| crystal | symmetry | case | method | remark | result |
|---|---|---|---|---|---|
| a free-standing (100) film of 8 cation layers cut from tetragonal (P42/nmc) Hf0.5Zr0.5O2 | - | indexed on a 3.6 × 3.6 × 5.2 Å cell, Hf and Zr in alternate planes, with 1 × (O replaced by NH) on each face per 37 Å² cell | r2SCAN on r2SCAN+rVV10 geometries | not checked against measurements; it may have no barrier to the lower form; only metastable | surface energy per unit area (mean of both faces, relative to the crystal and free NH3 and H2O at 0 K) 2.04 J/m²; formation energy relative to bulk monoclinic P21/c and gas-phase NH₃ and H₂O at 0 K 703.6 meV per cation |
| the reaction SiH3N(CH3)2* → SiH2N(CH3)2* + H* on Ni/Si-terminated NiSi(111) precovered with 0.6 iPr-dad per nm² | - | 1.54 nm² cell, iPr-dad: 1,4-diisopropyl-1,4-diazabutadiene | r2SCAN+rVV10//rev-vdW-DF2 | the same calculation in rev-vdW-DF2 missed its lab check on clean surfaces' barriers; the clean surface's value is doubtful; the clean surface's cell may differ in width; it binds differently on the clean surface | transition-state destabilisation relative to the clean surface, both energies referenced to the gas (positive = less stable) -0.15 eV |
| a-SiO₂ with 4.1 surface OH sites per nm² | - | band of the Si-O stretch of OH bonded to Si (mixed with the Si-O stretch of O bonded to Ru and Si; the higher in wavenumber of 2 such; one mode per cell) at the reacting site before the step O-H* + O-Ru(EtCp)* → (O)2Ru* + EtCpH (earlier: Ru(EtCp)(dmpd) binds at O-H and loses dmpd as Hdmpd; dmpd = 2,4-dimethylpentadienyl), in-plane cell area of 1.5 nm² | DFT (PBEsol) | not checked against measurements; one small patch, and a learned potential made the glass | IR band intensity per simulation cell (electric field along the surface normal) 110 km/mol |
| amorphous InGaZnO4 of low density (4.75 g/cm³) | - | O atom (neighbours Ga at 1.85 Å (which has 4 O), Ga at 1.88 Å (4 O), In at 2.20 Å (6 O)), defect-free, quenched sample 6, 1 eV broadening, energy scale calibrated to ZnO's measured peak | LAK with a full core hole on r2SCAN geometries | not checked against measurements; a learned potential made the glass | peak absorption cross section at the oxygen K edge (1st peak out of 2) 1.16 Mb; X-ray absorption cross-section σ at the 2nd of 2 O K-edge peaks 0.88 Mb |
| amorphous ZnSnO3 | - | one H2O molecule | transition-state theory on r2SCAN on r2SCAN+rVV10 geometries | not checked against measurements; a learned potential made the glass; for the intact gas, which may also react with the glass; may be too low, as a cell with no path isn't counted; uncertain by an order of magnitude or more; a real film may be far more permeable | log10(permeability in mol/(m s Pa)), 200 °C, dilute gas, median from one supercell -46.8; log10(permeability in mol/(m s Pa)), 400 °C, dilute gas, median from one supercell -37.8 |
| reaction Ni(tmeda)Cl2* → Ni(CH3N(CH3)CH2CHN(CH3)CH3)Cl2* + H* on Al/Ni-terminated NiAl(110) precovered with 7.3 CH3 per nm² | - | 1.64 nm² cell, tmeda: tetramethylethylenediamine | harmonic transition-state theory on RPBE//rev-vdW-DF2 | may be too fast, as any rise to the separated fragments isn't counted; may be bound too weakly, as this method favours another spin | log10 of the reactive uptake coefficient at 300 °C, excluding site blocking by the layer -35.7 |
| adsorbed Rh monomer at a type-B step (triangular microfacet) on Hf(0001) | - | - | transition-state theory on PBEsol | the same calculation in r2SCAN+rVV10 missed its lab check on barriers; only a scale, as the barrier is under 3 kT | rate constant k(100 °C) per path for hops along the step's lower edge 9.1e+10 s⁻¹; rate constant k(250 °C) per path for hops along the step's lower edge 2.2e+11 s⁻¹; rate constant k(400 °C) per path for hops along the step's lower edge 3.5e+11 s⁻¹ |
| Mo | Im-3m | periodically ordered alloy containing 1 Zn_Mo per 16 Mo lattice sites, Mo₁₅Zn (Pm-3m), neutral cell, [100] uniaxial tension with lateral and shear stresses relaxed | RPBE | not checked against measurements; earlier instabilities weren't tested | ideal strength in tension (first peak of the true stress vs. strain curve) 22.1 GPa; engineering strain corresponding to the ideal tensile strength 12.5 %; change in ideal tensile strength relative to the pure host -19.5 % |
| reaction Hf(N(CH3)2)3(Cp)* + H* → Hf(N(CH3)2)3* + CpH* on Hf/N-terminated HfN(100) | - | - | RPBE//rev-vdW-DF2 | the path may rise further; only an estimate, as no saddle converged | activation energy relative to the separately adsorbed reactants 2.77 eV |
| Ga replacing Hf near the interface of an amorphous HfO₂ layer on amorphous InGaZn₄O₇ | - | 2.1 Å into the amorphous HfO2 from interface 2, at a site bonded to 8 O, Fermi level at the VBM of amorphous InGaZn4O7, against α-Ga and hcp Hf | r2SCAN meta-GGA | one site in one model; not checked against measurements | formation energy of the defect with charge q = +2 5.75 eV; formation energy of the defect with charge q = +1 6.00 eV; formation energy of the defect with charge q = 0 7.26 eV; formation energy of the defect with charge q = -1 7.84 eV |
| α-Al₂O₃ | R-3c | C–N defect pair (CO–NO), minimum-energy configuration at every charge state | HSE06 hybrid DFT | not checked against measurements | trace of the relaxation volume tensor for q = -1, EF at the VBM 7.6 Å³; defect relaxation volume in charge state -1 at EF = E_CBM -0.6 Å³; formation energy shift per percent of tensile biaxial (001) strain, q = -1, at EF = EV -352 meV/%; strain derivative of the defect formation energy for uniaxial stress along [100] (tensile strain positive), charge state -1, EF at the VBM, minimum over defect orientations -159 meV/%; maximum strain derivative of the defect formation energy over orientations, uniaxial tension along [100], charge state -1, Fermi level at the VBM -77 meV/% |
| cluster of 3 molybdenum atoms on bare Si₀.₅Ge₀.₅(100) p(2×2) with buckled (asymmetric) dimers | - | - | r2SCAN+rVV10 | this method missed its lab check; reactions weren't searched for, so a lower one may exist | energy of the configuration with broken surface bonds relative to the lowest-energy intact one -0.56 eV |
| (111) surface of CdF₂ | - | reaction Cd* + 2 F* + Sn(acac)2(g) → Cd vacancy + CdF(acac)(g) + SnF(acac)(g) at a top Cd atom (originally bonded to 7 F), surface area of 1.50 nm² per cell | rev-vdW-DF2//r2SCAN+rVV10 | r2SCAN+rVV10 missed its lab check on which materials etch | overall reaction energy, normalised to the number of atoms removed 3.29 eV |
| MoP | P-6m2 | In-on-Mo substitution (InMo), chemical potentials bounded by the elemental phases or spontaneous vacancy formation, competing compounds not considered | PBEsol on r2SCAN geometries | not checked against measurements | dissolution energy of In from bulk In (Mo-rich) 4.28 eV; dissolution energy of In from bulk In (P-rich) 2.75 eV |
| adsorbed N₂O on Ir(111) with preadsorbed Cl at 7.8 atoms/nm² | - | in-plane cell area 1.03 nm² | r2SCAN+rVV10//rev-vdW-DF2 | the same calculation in rev-vdW-DF2 missed its lab check on clean surfaces; the search may have missed a lower arrangement of the layer | energy of adsorption (negative = exothermic) -0.22 eV |
| wurtzite (B4) ZnO with a bare (10-10) surface | - | C atom (in C5HF6O2; bonded to H and 2 C) of reacted hexafluoroacetylacetone (enol) (split into C5HF6O2 (on Zn) and H (on O)), surface concentration Γ = 0.75 nm⁻² | PBEsol ΔSCF on r2SCAN+rVV10 geometries | its lab check passed, but had no case like this; other products may be lower | C 1s core ionization energy (relative to the vacuum level of the surface with no adsorbate, calibrated using one experimental peak) 289.87 eV |
| a free-standing (010) film of 6 cation layers cut from polar orthorhombic (Pca21) HfO2 | - | polar axis c, with 2 × (O replaced by 2 F) on each face per 26 Å² cell | one-shot HSE06 on r2SCAN+rVV10 orbitals and geometries | not checked against measurements; the bare film is only metastable; it may have no barrier to the lower form; only metastable | E_sub per substitution of 2 F for one O on the pristine slab, using HF and producing H₂O (negative when energetically favoured) -2.434 eV; ionisation energy change ΔIE from the bare film (bulk band-edge reference, two-face average) -0.17 eV |
| Ga₂O₃ with an amorphous structure | - | O atom (of a hydroxyl; neighbours Ga at 1.96 Å (which has 5 O), Ga at 1.99 Å (5 O); H at 0.988 Å; 0.99 Å from the defect) at interstitial H (charge -1; as a hydroxyl; nearest metals Ga at 2.4 Å, Ga at 2.6 Å, Ga at 2.6 Å, Ga at 2.7 Å and Ga at 2.8 Å) | HSE06 ΔSCF on r2SCAN geometries | a learned potential made the glass; metals trap two of the electrons; includes a lasting rearrangement of the glass; without the cell's charged background, about 0.2 eV higher per unit of positive charge | ΔBE(O 1s) relative to the O mean in the defect-free film 0.08 eV |
| amorphous In-Ga-Zn oxide (In:Ga:Zn = 3:2:1) | - | O atom (bonded to 3 In and 1 Zn; 2.53 Å from the defect) at an O vacancy holding two H (charge +2; as one H on metal and a hydroxyl; the missing O was bonded to 2 In and 1 Ga; nearest metals In at 2.0 Å, In at 2.1 Å, Ga at 2.8 Å, Ga at 3.0 Å and Ga at 3.4 Å) | LAK on r2SCAN geometries | such values missed their lab check; a learned potential made the glass | ¹⁷O quadrupolar coupling constant C_Q 2.74 MHz |
| exchange reaction RhCl(CO)₂(g) + SiF₄(g) → RhF(CO)₂(g) + SiClF₃(g) | - | - | CCSD(T)//ωB97X-D3(BJ) | not checked against measurements | enthalpy change from reactants to products at 298 K 129.0 kJ mol⁻¹ |
| BN | - | N primary knock-on atom (PKA), hexagonal BN structure, bonded to 3 B, 192-atom cell at 0 K, at r2SCAN+rVV10's lattice, kicked about 3° off [-1010], 3° from pointing at a bonded neighbour, on a line that passes 0.1 Å from the B atom 1.4 Å ahead | r2SCAN molecular dynamics | - | maximum PKA displacement at a recoil energy of 42.8 eV 1.03 Å; maximum PKA displacement at a recoil energy of 51.4 eV 1.30 Å; maximum PKA displacement at a recoil energy of 61.6 eV 1.39 Å; maximum PKA displacement at a recoil energy of 74 eV 1.45 Å; maximum PKA displacement at a recoil energy of 81 eV 1.53 Å; maximum PKA displacement at a recoil energy of 88.7 eV 1.60 Å |
| reaction Ru(CH2CHCHCH2)(PhEt)* → Ru(CH2CHCHCH)(PhEt)* + H* on Ru(10-15) precovered with 5.9 CO per nm² | - | 1.69 nm² cell, PhEt: ethylbenzene | optB88-vdW//rev-vdW-DF2 | the same calculation in rev-vdW-DF2 missed its lab check on clean surfaces' barriers | transition-state destabilisation relative to the clean surface, both energies referenced to the gas (positive = less stable) 0.37 eV |
| dimer-reconstructed Si(100)-(2×1) surface with each dimer atom capped by one F | - | etch step (*Si)2CF2 + F(g) → (*Si)CF3 + *Si• (F• breaking the C-Si back bond, from the C side; once the site has reacted with 1 F2; C in place of the reacting Si atom), surface area of 1.18 nm² per cell | r2SCAN+rVV10 | not checked against measurements; its electronic state is in doubt | reaction energy ΔEr from the isolated reactants to the product -2.79 eV |
| tetragonal (P42/nmc) ZrO2 with C on 1.56% of the anion sites and compensating vacancies on 1.56% of the O sites | - | stress-free, Zr32CO62 cell | r2SCAN+rVV10 | this method missed its lab check | mean static relative permittivity at constant strain 45.0; smallest eigenvalue of the static εr tensor at zero strain change 19.4; second-largest principal static permittivity at constant strain 57.7; ε_max^S (static, largest principal value) 57.8 |